Calculated properties

MgInAl (space group I4mm), neutral In-on-Mg antisite, 27-atom cell by HSE => electronic DOS in a window of about ±0.4 eV centered on the Fermi energy 0.397 states/eV per atom
tetragonal ordered Ba0.75Ca0.25 (space group P4/mmm) by r²SCAN+SOC => electronic DOS in a window of about ±0.2 eV centered on the Fermi energy 1.446 states/eV per atom